DFT results

When Ta5W3 (R32) (+2% uniaxial strain along [0001]) is calculated with GGA-PBEsol, the volume is 17.3 A^3/atom.
When intermetallic Ti$_{5}$NbFe$_{6}$ (Immm) is calculated with GGA-PBEsol, the density ρ is 7.320 g/cc, the average distance from each atom to its closest neighbor is 2.519 Å, the a-axis length is 4.145 Å, the lattice constant b is 5.867 Å, the cell length c is 12.45 Å and the average distance from the Nb site to its 8 nearest neighbors is 2.549 Å.
We ran HISS on intermetallic NiAg (Pmma) (remark: doubtful: the cell isn't fully relaxed; without LO-TO splitting) and found that its highest Γ-point phonon frequency is 196 cm^-1.
We ran LDA on americium antimonide (AmSb) (R-3m) and found that its DOS within ~0.4 eV of E$_{F}$ is 2.317 states/eV per atom and its maximum atom-resolved spin moment is 6.139 μ_B.